formula  space group  case  theory  remark  result
amorphous ternary oxide containing gallium and zinc in a mole ratio of 2 to 1  -  O atom (bonded to 2 Ga and 1 Zn at 1.85 to 1.92 Å), non-defective cell, melt-quench realization 8  LAK on r2SCAN geometries  such values missed their lab check; a learned potential made the glass  quadrupole coupling C_Q of ¹⁷O 4.70 MHz
adsorbate-free Rh(111) surface  -  ordered monolayer of the phosphonic acid C8H19O3P (R-PO(OH)2 → RPO3* + H2, R = octyl), packing density 4.02 molecules/nm², 1 per supercell  rev-vdW-DF2  this kind of calculation missed its lab check; such tilts were far too large  tilt of the tails from the surface normal 44 degrees
C  Fd-3m  Al on C's site next to Sn on C's site, charge 0, spin 1/2, about Cs symmetry, nucleus: Al with 9 C at 1.76 to 2.25 Å and 1 Sn at 2.32 Å, part of the defect, 1.76 Å from the atom with the most spin  HSE06  the isotropic part lacks core polarization  isotropic ²⁷Al hyperfine coupling a -53.7 MHz; axial ²⁷Al hyperfine coupling b (A∥ = a + 2b) 8.43 MHz
hydroxylated bixbyite In2O3(111) surface with 3.4 bridging OH groups per nm²  -  C atom (in C5H5Mg; bonded to H, 2 C and Mg; one of 5 alike) of the adsorbed product of the step O-H* + MgCp2 → O-Mg(C5H5)* + CpH, 0.56 nm⁻² coverage  PBEsol ΔSCF on r2SCAN+rVV10 geometries  not checked against measurements; the product may have lower forms  core-level C 1s binding-energy shift (relative to C bonded to H, 2 C and Mg in gaseous MgCp2) -1.47 eV
amorphous Ga-Zn oxide (Ga:Zn = 1:5)  -  Zn atom (bonded to 4 O; 2.92 Å from the defect) at an O vacancy (charge 0; the missing O was bonded to 4 Zn; nearest metals Zn at 1.3 Å, Zn at 1.7 Å, Zn at 1.8 Å, Zn at 2.9 Å and Zn at 3.5 Å)  r²SCAN  not checked against measurements; a learned potential made the glass; with the core hole its sign may differ  initial-state Zn 1s binding-energy shift (relative to its element's mean in the defect-free film) -0.25 eV; initial-state Zn 1s binding-energy shift (relative to the same atom without the defect) -0.18 eV
a-C:H with a hydrogen content of 36 at.% (simulation cell C96H54)  -  reaction C-C + HBr → C-Br + H-C of one molecule with one C-C bond, lowest among the bonds of this kind examined  rev-vdW-DF2 on r2SCAN+rVV10 geometries  barely checked against measurements; the glass is a bond-switching model; probably about 0.2 eV too low, to judge by coupled cluster on molecules; the molecule may have easier ways to react  transition-state energy (relative to the free gas and the empty glass) 0.24 eV
zirconium carbide  Fm-3m  substitutional Si impurity at the Zr site, Δμi ≤ 0 and vacancy E_f ≥ 0 as the only bounds on the rich limits, no limits from other compounds  PBEsol on r2SCAN geometries  not checked against measurements  solution energy (Zr-rich, Si from bulk Si) 4.55 eV; solution energy (C-rich, Si from bulk Si) 3.59 eV
wurtzite InN  P63mc  Ta on In's site, charge +2, no free-carrier scattering, 1e20 defects/cm³, averaged over directions  HSE06 (partly with r2SCAN force constants) + T-matrix and Boltzmann transport  the same calculation in r2SCAN missed its lab check on dopants that give free carriers; the defect's scattering is probably a little low; from a small supercell, whose images affect the defect strongly  lattice thermal conductivity at 200 K 112 W/(m K); lattice thermal conductivity at 400 K 58.2 W/(m K); lattice thermal conductivity at 600 K 39.6 W/(m K)
N_O near the SiO2/GaN polar-face interfaces  -  2.6 Å into amorphous SiO2 from interface 2 (N face, (000-1), of GaN), site bonded to 2 Si  HSE06  one site in one model; includes a wider rearrangement of the stack; not converged with the cell's size; this method missed its lab check; includes rebonding  vertical level above valence band of GaN (charge +3 to +2) 2.44 eV; relaxation energy after the vertical transition (charge +3 to +2) 2.05 eV; mass-weighted displacement ΔQ between the charge states (+3/+2) 14.3 amu^½ Å
InGaZnO4 (R3m) with Ti on 4% of the Zn sites (4.9×10²⁰ cm⁻³)  -  crystal with Ga and Zn in separate layers, periodic array of neutral dopants, at the undoped r2SCAN lattice, no spin-orbit coupling  r²SCAN  not checked against measurements  Fermi level above the conduction band edge (undoped host with as many electrons in jellium) 1.140 eV
a-ZnSnO3  -  reaction Zn-O + HF → Zn-F + H-O of one molecule with one Zn-O bond, at one 2.07 Å bond picked for a low transition state, with the attacked Zn bonded to 4 O, and the leaving O to 3 Zn and 1 Sn at angles of 97°, 111° and 125° to the bond, before the molecule comes  r2SCAN+rVV10  a learned potential made the glass  Bader charge of the attacked Zn 1.32 e; Bader charge of the leaving O -1.26 e
aluminum nitride  -  Hf–N complex (Hf_Al–N_i), charge +1, spin 1/2, about C1 symmetry, nucleus: N with 4 Al at 1.86 to 1.90 Å, 3.68 Å from the atom with the most spin, mean of 2 alike  PBEsol on HSE06 geometries  -  isotropic ¹⁴N hyperfine coupling a 6.00 MHz; axial ¹⁴N hyperfine coupling b (A∥ = a + 2b) 1.98 MHz; quadrupole coupling eQVzz/h of ¹⁴N -0.35 MHz; net spin on the atom (in its Voronoi cell) 0.037 electrons
clean (110) surface of W  -  reaction NMe2* → MeN=CH2* + H* (ligand's decomposition on a metal; following HNMe2 → NMe2* + H), 1.13 nm² surface cell  r2SCAN+rVV10  -  C-H distance at the transition state (a bond that the reaction breaks) 1.46 Å; lower bound on the transition state's imaginary frequency 1100 cm-1
pristine (-111) facet of m-HfO2  -  surface O atom (bonded to 2 Hf, and to C of the adsorbate; 0.1 Å above the adsorbate-free surface's top heavy atom) beside intact adsorbed W(CO)6, 0.76 nm⁻² coverage  r2SCAN ΔSCF on r2SCAN+rVV10 geometries  its lab check passed, but had no case like this  core-level O 1s binding energy (from the vacuum level of the adsorbate-free surface, calibrated to one measured line) 536.74 eV; core-level O 1s binding-energy shift (relative to the substrate's own line) 1.26 eV; initial-state part of the O 1s shift (relative to the substrate's own line) 0.76 eV; final-state (screening) part of the O 1s shift (relative to the substrate's own line) 0.50 eV
vacancy-compensated Ga-doped Pca2₁ ZrO2, Ga on 6.25% of cation sites and vacancies on 1.56% of O sites  -  on a (001) polar-phase template at 0% epitaxial strain, in its own energetically favored orientation, one Zr30Ga2O63 quasirandom configuration  HSE06 on r2SCAN+rVV10 geometries  not checked against measurements  energy relative to the polar Pca21 film 0.0 meV per formula unit
amorphous ternary oxide containing indium and gallium in a mole ratio of 3 to 1  -  O atom (bonded to 2 In and 1 Ga; to 3 In and 1 Ga without the defect; 3.71 Å from the defect) at an O vacancy with one H 3.2 Å away (charge -1; as H on metal; the missing O was bonded to 4 In; the metals nearest to the vacant site are In at 1.8 Å, In at 1.8 Å, In at 2.4 Å, In at 3.8 Å and In at 3.8 Å)  r²SCAN  not checked against measurements; a learned potential made the glass; metals trap two of the electrons, and in HSE06 such forms are almost never as stable as charge +1; without the cell's charged background, about 0.2 eV higher per unit of positive charge; with the core hole its sign may differ  initial-state O 1s binding-energy shift (relative to its element's mean in the defect-free film) -0.16 eV; initial-state O 1s binding-energy shift (relative to the same atom without the defect) -0.12 eV
tungsten mononitride  Pm-3m  substitutional Mg impurity at the W site  r²SCAN  -  Bader charge of Mg 1.69 e; magnetic moment of Mg 0 μB; relaxation volume 0.3 Å³; shortest Mg-N distance 2.09 Å
amorphous In-Ga-Zn oxide (In:Ga:Zn = 3:1:1)  -  O atom (bonded to 2 In, 1 Ga and 1 Zn; 3.10 Å from the defect) at an O vacancy holding one H (charge +1; as H on metal; the missing O was bonded to 2 In and 2 Zn; nearest metals Zn at 1.7 Å, Zn at 1.8 Å, In at 2.5 Å, In at 2.7 Å and Zn at 3.6 Å)  LAK on r2SCAN geometries  such values missed their lab check; a learned potential made the glass  quadrupole coupling C_Q of ¹⁷O 2.59 MHz
subsurface interstitial F under the Si-terminated tetragonal WSi2(112) surface  -  the most weakly bound atom of an adsorbed layer of 4.8 F atoms/nm² (4 per cell), with the others left on the surface, most stable site up to 2.15 Å deep  rev-vdW-DF2  this method missed its lab check on pure metals; a host atom moved far off its site  energy relative to F on the surface 3.93 eV
amorphous In-Ga oxide (In:Ga = 1:1)  -  In atom (bonded to 6 O at 2.06 to 2.40 Å), defect-free, quenched sample 8  LAK on r2SCAN geometries  such values missed their lab check, which had only other elements; a learned potential made the glass  quadrupole coupling C_Q of ¹¹⁵In -218 MHz
gas-phase dissociation W(vtms)(CO)4 → W(vtms)(CO)3 + CO  -  vtms: vinyltrimethylsilane  r2SCAN-D4//ωB97X-D3(BJ)  not checked against measurements  bond dissociation energy at 0 K 1.68 eV
bare monoclinic ZrO2(001) slab  -  etch step *Zr + *OH + HCl(g) → *Zr-Cl + H2O(g) (HCl turning OH into H2O; once the site has reacted with 1 HCl), 1.07 nm² surface cell  HSE06-D3(BJ)//r2SCAN+rVV10  not checked against measurements; includes a rearrangement after desorption; the reference surface relaxed to a lower form; the surface is metastable, as it has a lower form  desorption energy of the gaseous product 0.06 eV
amorphous ternary oxide containing indium and gallium in a mole ratio of 1 to 2  -  O atom (bonded to 3 Ga; 3.08 Å from the defect) at interstitial H (charge -1; as H on metal; nearest metals Ga at 1.5 Å, In at 2.7 Å, Ga at 2.8 Å, Ga at 3.5 Å and Ga at 3.6 Å)  LAK on r2SCAN geometries  such values missed their lab check; a learned potential made the glass; usually not the lowest form at this charge; includes a lasting rearrangement of the glass  quadrupole coupling C_Q of ¹⁷O 4.95 MHz
a 6-atom Ir cluster on bare monoclinic WO3(001)  -  lowest form found, unreacted with the surface  r2SCAN+rVV10  this method missed its lab check  energy per atom relative to the bulk metal 2.39 eV; binding energy per atom against free atoms (positive if bound) 5.19 eV; energy to split into adsorbed clusters of 4 and 2 atoms 2.74 eV; energy to split into adsorbed clusters of 3 and 3 atoms 3.82 eV